crystal & space group & theory & energy of formation [eV/atom] \\
\hline
Sr6Ca2N4Se & R3m, no. 160 & r²SCAN+D3(BJ)-ATM & -0.95 \\